DFT results

Formula, Symmetry, Case, Functional, Magnetic moment [μB/atom], measured
Cs2NiRhS4, P2/c, -1% uniaxial strain along [010], HSE12, 0.12, -
MnRh2Al4, R-3m, on the lattice of MnCo2Al4, DFT (LDA), 0.39, -
Ni2Pt2Co3Mn, P-4m2, at a pressure of 4 GPa, MS-B86bl, 1.40, -
CuCdSn4O6, Pm, -, DFT-PBEsol, 0.01, -
GdAg3Cl6, R-3, -, PBE+U, 0.70, -
CeSn, Pm-3m, -, WC, 0.63, -
Ni, Im-3m, -, DFT (LDA), 0.37, "Ni (bcc, Im-3m): saturation moment per atom 0.52 μB (film under 3.5 nm thick on GaAs(001))"
BaVF6, R-3m, -, DFT-r2SCAN, 0.12, -